Simulation summary

PBE gives BaMgC2O6 (R-3c) (at 16 GPa) a hole mass (harmonic mean over directions) of 1.787 m_e.

PW91 predicts that ordered Hf$_{0.4}$Zr$_{0.2}$Ti$_{0.4}$N (Imm2, orthorhombic) ((100) plane strained biaxially by +1.6%) has a density of states within about 0.2 eV of the Fermi level of 0.408 states/eV per atom.

MACE-MPA-0 (machine-learned potential) gives YGa2AlAs4 (Pm) a bulk modulus of 57 GPa.

PBE+D3(BJ) gives W3MoS8 (Imm2) (-1% uniaxial strain along [100]) (remark: doubtful) a mean electron mass of 0.53 electron masses.

r2SCAN predicts that CNTiV (R3m, rhombohedral) (-1.5% [0001] uniaxial strain) has a density of states within about 0.2 eV of the Fermi level of 0.393 states/eV per atom and a mean Fermi velocity of 4.656 10⁵ m/s.

PBE predicts that the Pr-Co-Cd-In compound PrCoCdIn$_{3}$ (Cmcm, orthorhombic) has a lattice constant a of 4.385 Å, a lattice constant b of 17.20 Å and a lattice constant c of 7.259 Å.

r2SCAN+rVV10+SOC gives an atomically thin sheet of MoS$_{2}$ (molybdenum sulfide) a lowest optical phonon at the zone centre (negative if imaginary) of 285.3 cm⁻¹.

PBE gives HfPtGe$_{2}$ (hafnium platinum germanide) (Pmn2$_{1}$, orthorhombic) a density of states within about 0.2 eV of the Fermi level of 0.387 states/eV per atom.

PBEsol gives As$_{2}$BiPZn$_{3}$ (P$\bar{6}$m2, hexagonal) (remark: doubtful) a density of states within about 0.2 eV of the Fermi level of 0.126 states/eV per atom.

CHGNet 0.3.0+D3(BJ) (machine-learned potential) predicts that S$_{4}$Se$_{2}$Zr$_{3}$ (P$\bar{1}$, triclinic) ((001) plane strained biaxially by +0.5%) has a volume of 23 Å³ per atom.

HSE06@PBE gives ordered Si$_{0.5}$Ge$_{0.5}$O$_{2}$ (I4$_{1}$md, tetragonal) (-1% [001] uniaxial strain) a theoretical smallest direct gap of 5.136 eV.

PBEsol predicts that Zr2MoCN2 (P3m1, No. 156) has an energy of formation of -1.2 eV per atom.